Compound, Space group, System, Theory, Average phonon linewidth-to-frequency ratio at room temperature from the Boltzmann transport equation with r2SCAN [%]
Na2CrO4, "R-3, no. 148", temperature: 300, Boltzmann equation in r2SCAN, 17.3
Rb2TeO3, P-3, temperature: 300, Boltzmann equation in r2SCAN, 18.9